BaYCuSeS2 [Cmcm, orthorhombic]
functional: r²SCAN + SOC
thermoelectric power of the undoped crystal at 600 K: -352 uV/K

Sr2MgBiP [Cmc21]
functional: r²SCAN + SOC
remark: The undoped crystal's own electrons and holes change the coefficient by 10 μV/K or more up to 10¹⁸ per cm³ at 900 K, and the second set's often at heavier doping and lower temperature too. Those values hang on the gap, and on giving electrons and holes the same relaxation time. r2SCAN usually makes a gap too narrow. HSE06 gives these bands a gap of 0.95 eV
S_c (undoped, 900 K): 5 uV/K

Ag2HgSnSe3S [Cm], S vacancy
functional: DD-RSH-CAM
remark: further charges may be stable
transition level ε(2+/0) measured from the VBM: 0.31 eV
transition level ε(2+/0) measured down from the CBM: 0.45 eV

Ba2SrOs3O12 [R-3m, rhombohedral]
functional: DFT-r2SCAN
per-atom electron population of the occupied Ba(5p) states: 5.9
normalized first moment of the occupied Ba 5p projected density of states about the VBM: -12.36 eV
per-atom electron population of the occupied Os(5d) states: 5.1
normalized first moment of the occupied Os 5d projected density of states about the VBM: -5.40 eV
per-atom electron population of the occupied O(2p) states: 4.9
normalized first moment of the occupied O 2p projected density of states about the VBM: -4.24 eV